First-principles data

We ran PET-MAD-S 1.6+D3(BJ) (machine-learned potential) on AlN in #187 and found that its relative energy vs. the wurtzite polymorph is 728.2 meV/atom.

When GaN in #187 is calculated with LDA (remark: doubtful: it includes the strain energy of another functional's geometry), the relative energy vs. the wurtzite polymorph is 950.6 meV/atom.